DFT results

Task: estimate the PET-OMat-S (machine-learned potential) result for MnPt4Ni3 [P4mm, No. 99].
Answer: incompressibility 176 GPa